SCAN gives PbGeSi in P-3m1, No. 164 (+2.4% biaxial strain in the (0001) plane) a near-Fermi-level density of states (DOS, window half-width ≈ 0.2 eV) of 0.480 states/eV per atom.
hybrid DFT (HSE06) gives Hf3Y4 in I4/mmm, No. 139 (remark: doubtful: it relaxed to a cell whose proportions differ from the given one's by over 8%) a near-Fermi-level density of states (DOS, window half-width ≈ 0.2 eV) of 0.974 states/eV per atom.
MVS gives YB6 in Pm-3m, No. 221 (+2% biaxial strain in the (110) plane) a near-Fermi-level density of states (DOS, window half-width ≈ 0.2 eV) of 0.118 states/eV per atom.
r²SCAN+D3(BJ) predicts that TcF6 in R-3, No. 148 (at 2 GPa) has a near-Fermi-level density of states (DOS, window half-width ≈ 0.2 eV) of 1.625 states/eV per atom.
optB88-vdW gives Co2Rh2Mo3Ta in Fmm2, No. 42 a near-Fermi-level density of states (DOS, window half-width ≈ 0.2 eV) of 0.787 states/eV per atom.
HISS gives Cu3Nb2Ti2 in P3m1, No. 156 a near-Fermi-level density of states (DOS, window half-width ≈ 0.2 eV) of 0.730 states/eV per atom.
OFR2 gives Ir7Sn in Fm-3m a near-Fermi-level density of states (DOS, window half-width ≈ 0.2 eV) of 0.785 states/eV per atom.
DFT (LDA) gives NiAs-type PtSn in P63/mmc (+1.2% shear strain between [11-20] and [1-100]) a near-Fermi-level density of states (DOS, window half-width ≈ 0.2 eV) of 0.365 states/eV per atom, a ⟨v_F⟩ of 9.723 10⁵ m/s, an energy relative to the unstrained structure of 0.118 meV/atom and a stress in shear of 0.191 GPa.
DFT (r2SCAN) gives Nb2TaMo6 in C2/m a near-Fermi-level density of states (DOS, window half-width ≈ 0.2 eV) of 0.463 states/eV per atom.
DFT (r2SCAN) gives layered NiLiO2 in R-3m, No. 166 (at 8 GPa) a near-Fermi-level density of states (DOS, window half-width ≈ 0.2 eV) of 0.540 states/eV per atom, a ⟨v_F⟩ of 1.846 10⁵ m/s, a degree of spin polarisation around E_F of 100 % and a max. atomic spin moment m_s of 0.924 Bohr magnetons.
vdW-DF2 gives Zr3S4Te2 in P3m1 (at 4.5 GPa) a near-Fermi-level density of states (DOS, window half-width ≈ 0.2 eV) of 0.262 states/eV per atom.
DFT-PBEsol predicts that Mn4NbZr in F-43m, No. 216 (spins tetrahedral) has a near-Fermi-level density of states (DOS, window half-width ≈ 0.2 eV) of 1.823 states/eV per atom, a max. atomic spin moment m_s of 0.015 Bohr magnetons and a ΔE vs. the calculation with initially parallel spins of 18.49 meV per Mn atom.
hybrid DFT (HSE06) gives Co2Mg2Si in P4/mbm, No. 127 a near-Fermi-level density of states (DOS, window half-width ≈ 0.2 eV) of 0.322 states/eV per atom.
DFT (r2SCAN) predicts that NiIrSr in Imma, No. 74 (+1.6% uniaxial strain along [100]) has a near-Fermi-level density of states (DOS, window half-width ≈ 0.2 eV) of 0.718 states/eV per atom, an energy relative to the unstrained structure of 2.082 meV/atom and a longitudinal stress in uniaxial tension (+) or compression (−) of 1.955 GPa.
rMS-RPBEl gives CoPd2PtNi4 in P4/mmm a near-Fermi-level density of states (DOS, window half-width ≈ 0.2 eV) of 1.069 states/eV per atom, a degree of spin polarisation around E_F of -66.43 % and a max. atomic spin moment m_s of 2.057 Bohr magnetons.
r²SCAN+D3(BJ) predicts that HfTa2S2Se4 in P3m1, No. 156 (at 2 GPa) has a near-Fermi-level density of states (DOS, window half-width ≈ 0.2 eV) of 0.542 states/eV per atom.
hybrid DFT (HSE06) predicts that Ni8Co in I4/mmm, No. 139 has a near-Fermi-level density of states (DOS, window half-width ≈ 0.2 eV) of 0.267 states/eV per atom, a degree of spin polarisation around E_F of -27.51 % and a max. atomic spin moment m_s of 2.167 Bohr magnetons.
SCAN+rVV10 predicts that TiTe3 in P4/mmm, No. 123 (-2% biaxial strain in the (110) plane) has a near-Fermi-level density of states (DOS, window half-width ≈ 0.2 eV) of 0.467 states/eV per atom, a ⟨v_F⟩ of 8.074 10⁵ m/s, a degree of spin polarisation around E_F of 42.67 %, a max. atomic spin moment m_s of 1.647 Bohr magnetons, an energy relative to the unstrained structure of 12.76 meV/atom and a direction-averaged in-plane stress σ_ip (positive for tension) of -3.465 GPa.
DFT-PBEsol predicts that Al4Rh3 in R-3m, No. 166 has a near-Fermi-level density of states (DOS, window half-width ≈ 0.2 eV) of 0.473 states/eV per atom.
DFT (r2SCAN) predicts that LaAuSbBi in Pmm2, No. 25 (-2% uniaxial strain along [001]) has a near-Fermi-level density of states (DOS, window half-width ≈ 0.2 eV) of 0.346 states/eV per atom, an energy relative to the unstrained structure of 1.107 meV/atom and a longitudinal stress in uniaxial tension (+) or compression (−) of -0.666 GPa.
hybrid DFT (HSE06) predicts that GaTi3C in Pm-3m, No. 221 (+3% biaxial strain in the (001) plane) has a near-Fermi-level density of states (DOS, window half-width ≈ 0.2 eV) of 0.498 states/eV per atom, an energy relative to the unstrained structure of 29.47 meV/atom and a direction-averaged in-plane stress σ_ip (positive for tension) of 10.46 GPa.
DFT (r2SCAN) gives MoW6 in C2/m a near-Fermi-level density of states (DOS, window half-width ≈ 0.2 eV) of 0.418 states/eV per atom.
DFT (r2SCAN) gives SnAgNi2 in Amm2, No. 38 a near-Fermi-level density of states (DOS, window half-width ≈ 0.2 eV) of 0.634 states/eV per atom.
hybrid DFT (HSE06) predicts that Al3WTi2 in Cmmm, No. 65 has a near-Fermi-level density of states (DOS, window half-width ≈ 0.2 eV) of 0.520 states/eV per atom.
DFT (r2SCAN) predicts that CoIr4Ru3 in Amm2, No. 38 (+3% uniaxial strain along [100], other dimensions held) has a near-Fermi-level density of states (DOS, window half-width ≈ 0.2 eV) of 1.106 states/eV per atom, an energy relative to the unstrained structure of 20.14 meV/atom and a longitudinal stress in uniaxial tension (+) or compression (−) of 15.27 GPa.
hybrid DFT (HSE06) gives CdCo2RhSc4 in R-3m, No. 166 a near-Fermi-level density of states (DOS, window half-width ≈ 0.2 eV) of 0.471 states/eV per atom, a degree of spin polarisation around E_F of 6.69 % and a max. atomic spin moment m_s of 1.853 Bohr magnetons.
r²SCAN+SOC predicts that IrPd2 in I4/mmm (on the lattice of CoPd2) has a near-Fermi-level density of states (DOS, window half-width ≈ 0.2 eV) of 1.470 states/eV per atom.
hybrid DFT (HSE06) gives PtPu in R-3m, No. 166 (remark: not the ground state) a near-Fermi-level density of states (DOS, window half-width ≈ 0.2 eV) of 0.575 states/eV per atom, a degree of spin polarisation around E_F of 6.49 % and a max. atomic spin moment m_s of 4.686 Bohr magnetons.
rSCAN predicts that CoN in F-43m has a near-Fermi-level density of states (DOS, window half-width ≈ 0.2 eV) of 0.724 states/eV per atom and a ⟨v_F⟩ of 4.945 10⁵ m/s.
DFT (r2SCAN) predicts that MoFe3 in Pm-3n, No. 223 (on the lattice of CrFe3) (remark: doubtful) has a near-Fermi-level density of states (DOS, window half-width ≈ 0.2 eV) of 0.263 states/eV per atom, a degree of spin polarisation around E_F of -57.50 %, a G_VRH of 102.1 GPa, a Young's modulus E in the Hill approximation of 268.7 GPa, a single-crystal elastic constant C11 of 499.3 GPa and a single-crystal elastic constant C12 of 115.0 GPa.
DFT (r2SCAN) predicts that TaHf2S5Te in P3m1, No. 156 has a near-Fermi-level density of states (DOS, window half-width ≈ 0.2 eV) of 0.344 states/eV per atom.
DFT-PBEsol predicts that UAl2 in Fd-3m has a near-Fermi-level density of states (DOS, window half-width ≈ 0.2 eV) of 1.757 states/eV per atom, a degree of spin polarisation around E_F of 33.79 % and a max. atomic spin moment m_s of 1.930 Bohr magnetons.